First-principles data

Compound & Symmetry & System & Method & Remark & Result \\
\hline
Ga2Al4NAs5 & P3m1 & - & PET-OMAD-S (machine-learned potential) & - & volume 20.8 Å³ per atom \\
Pb2PtMoH12 & C2/m & - & DFT-PBE & - & net moment 0.14 μB per atom \\
In4S3Se3 & P2/m & +3% biaxial strain parallel to (001) & SevenNet-0+D3(BJ) (machine-learned potential) & - & volume 24.7 Å³ per atom \\
Si6GeC5 & P31m & +1% biaxial strain parallel to (0001) & AM05 & - & computed smallest direct gap 1.597 eV \\
Cu2ScAlO4 & P-3m1 & - & PBE+U & - & volume 11.7 Å³ per atom \\
Ni4GeSi3 & Pm & [010] axis strained uniaxially by +1% & PW91 & - & volume 12.7 Å³ per atom \\
Ni-diopside (CaNiSi2O6) & - & [001] axis strained uniaxially by -1% & DFT-PBE & - & largest spin moment on one atom 1.621 μB; energy relative to the unstrained cell 0.634 meV/atom; uniaxial stress, positive in tension -1.556 GPa \\
Cd2SSe & R3m & - & DFT-PBE & doubtful: the differences between the cells may be largely numerical noise or rounding & mean electron mass 0.08 electron masses \\